DFT results

a bilayer of GaSe-type Ga2SeTe (Te-Ga-Ga-Se from the bottom) on SnSe2 in AbC BaaB stacking, sites lettered from the bottom, anions in capitals, strained to a common lattice
functional: DFT-LDA
remark: not checked against measurements; rough, as the gap is nearly or fully closed; a negative gap means that bands overlap
calculated VBM–CBM gap: -0.15 eV

wurtzite BeO with 25% Mg on the cation sublattice, stress-free, one quasi-random Be36Mg12O48 cell
functional: HSE06 on r2SCAN+rVV10 geometries
remark: this method missed its lab check
calculated VBM–CBM gap (counting any defect levels): 7.56 eV